Simulation summary

When Rh substituting for Si (site 2 of 2) in 4H-SiC in P63mc (1 in 16) is calculated with PBEsol, the theoretical HOMO-LUMO gap is 0.000 eV.
When cadmium substituting for indium (Cd_In) in monoclinic InGa₃P₃Sb in Pm (on 1 of 4 sublattice sites) is calculated with WC, the theoretical HOMO-LUMO gap is 0.000 eV.
When cadmium substituting for aluminum (Cd_Al) (site 1 of 3) in monoclinic Al₃B₃P₄As₂ in Cm (on 1 of 6 sublattice sites) is calculated with LDA, the theoretical HOMO-LUMO gap is 0.000 eV.
When N substituting for As in In3AlP2As2 in Amm2 (1 in 8) is calculated with optB88-vdW, the theoretical HOMO-LUMO gap is 0.092 eV.
We ran revPBE0 on germanium substituting for tantalum (Ge_Ta) in B-ditantalum pentoxide in C2/c (on 1 of 8 sublattice sites) and found that its theoretical HOMO-LUMO gap is 3.088 eV, its total spin magnetic moment of the cell is 1 Bohr magnetons and its maximum local spin moment is 0.823 Bohr magnetons.
We ran PBEsol on a neutral vacant oxygen site (Va_O) (next to 1 Mn and 1 W) in trigonal Ba₃Mn₂WO₉ in P3̄m1 (30-atom simulation cell) (remark: doubtful: the moment doesn't fit the electron count, so bands are partly filled on this k-mesh) and found that its theoretical HOMO-LUMO gap is 0.000 eV.
We ran LDA on trigonal In₄N₃As in P3m1 and found that its theoretical HOMO-LUMO gap is 0.000 eV.
We ran HSE06 on the neutral hydrogen interstitial (Hᵢ) in tetragonal Ti₂VO₆ in P4₂/mnm (36-atom simulation cell) and found that its theoretical HOMO-LUMO gap is 0.224 eV, its total spin magnetic moment of the cell is 5 Bohr magnetons and its maximum local spin moment is 0.992 Bohr magnetons.
When a neutral antimony-on-indium antisite defect (Sb_In) (site 2 of 3) in tetragonal In₅AlSb₆ in P4̄m2 (24-atom simulation cell) is calculated with HSE06, the theoretical HOMO-LUMO gap is 0.060 eV.
When cobalt substituting for tellurium (Co_Te) in γ-tellurium(IV) oxide in P2₁2₁2₁ (on 1 of 8 sublattice sites) is calculated with LDA+U, the theoretical HOMO-LUMO gap is 0.877 eV.
We ran DSH on a neutral selenium-on-bromine antisite defect (Se_Br) (site 1 of 2) in tetragonal Tl₂SeBr₆ in I4/m (36-atom simulation cell) and found that its theoretical HOMO-LUMO gap is 1.820 eV, its total spin magnetic moment of the cell is 1 Bohr magnetons and its maximum local spin moment is 0.557 Bohr magnetons.
When a neutral vacant nitrogen site (Va_N) in monoclinic ZrNbNO₃ in P2₁ (24-atom simulation cell) is calculated with r2SCAN0, the theoretical HOMO-LUMO gap is 2.048 eV, the total spin magnetic moment of the cell is 1 Bohr magnetons and the maximum local spin moment is 0.533 Bohr magnetons.